Computed values

Q: What does HSE06-D3(BJ)//r2SCAN+rVV10 with a CCSD(T) cluster correction give for the etch step (*Ge)SiCl3 + H(g) → *Ge• + SiHCl3(g) (H• breaking the last Si-Ge back bond, from the Si side) on Ge(111) capped by a monolayer of H, one on each topmost Ge (simulation cell with a 1.25 nm² cross-section parallel to the surface) (remark: this method missed its lab check on barriers; no saddle was found; semilocal DFT tends to lower or remove radicals' barriers)?
A: The effective activation energy Ea,eff (largest uphill climb from any state to a later one, desorption included) is 0.42 eV.

Q: What does RPBE on rescaled rev-vdW-DF2 geometries give for diffusion of subsurface O toward the Ru(10-10) surface (O adlayer at 4.3 at./nm² (3 at./cell), only the most weakly held atom starting below the surface, from its energetically preferred site within a depth of 2.15 Å to its preferred surface site) (remark: not checked against measurements; the saddle leads to a state with another adatom moved)?
A: The overall classical barrier height (ZPE excluded) is 0.00 eV.

Q: What does rev-vdW-DF2//r2SCAN+rVV10 give for the etch step (*O)2SiF2 + HF(g) + NH3(g) → (*O)SiF3 + *OH + NH3(g) (HF breaking the Si-O back bond, with NH3 as the proton's relay) on amorphous SiO2 with 4.1 OH per nm² (at a site where one Si atom starts bonded to F at 1.58, F at 1.58, O at 1.59, O at 1.61 Å, 1.45 nm² cell) (remark: r2SCAN+rVV10 missed its lab check on barriers; a barrierless path may exist; a better way to the gas may need less; a higher saddle may lie on the way; one patch of a glass that a learned potential made; one site of one small amorphous model; the reference surface relaxed to a lower form; the saddle covers only a later part of the step; the surface is metastable, as it has a lower form)?
A: The effective activation energy Ea,eff (largest uphill climb from any state to a later one, desorption included) is 1.56 eV.